First-principles data

| compound | symmetry | case | method | work function φ [eV] |
|---|---|---|---|---|
| Li6CuGa2 | R-3m, No. 166 | (01-12) surface | r2SCAN | 3.0 |